First-principles data

| Crystal | System | Theory | Remark | Overall reaction energy per atom removed [eV] |
|---|---|---|---|---|
| (10-14) surface of NiCl2 | reaction Ni* + 2 Cl* + 2 Hhfac(g) → Ni vacancy + Ni(hfac)2(g) + 2 HCl(g) at a top Ni atom (originally bonded to 5 Cl), 1.44 nm² cell | ωB97M-V//r2SCAN+rVV10 | r2SCAN+rVV10 missed its lab check on which materials etch; a structure isn't fully relaxed; another spin state is close in energy | 2.83 |
| (111) surface of CaF2 | reaction Ca* + 2 F* + 2 Al(CH3)3(g) → Ca vacancy + Ca(CH3)2(g) + 2 AlF(CH3)2(g) at a top Ca atom (originally bonded to 7 F), 1.52 nm² cell | rev-vdW-DF2//r2SCAN+rVV10 | r2SCAN+rVV10 missed its lab check on which materials etch | 7.19 |
| β-PbF2(111) | reaction Pb* + 2 F* + CH4(g) → Pb vacancy + PbF(CH3)(g) + HF(g) at a top Pb atom (originally bonded to 7 F), 1.35 nm² cell | ωB97M-V//r2SCAN+rVV10 | r2SCAN+rVV10 missed its lab check on which materials etch; the vacancy's form may be peculiar to r2SCAN+rVV10 | 4.39 |
| (01-12) surface of InF3 | reaction In* + 3 F* + Ga(NMe2)3(g) → In vacancy + InF2(NMe2)(g) + GaF(NMe2)2(g) at a top In atom (originally bonded to 6 F), 1.17 nm² cell | RPBE//r2SCAN+rVV10 | r2SCAN+rVV10 missed its lab check on which materials etch | 2.87 |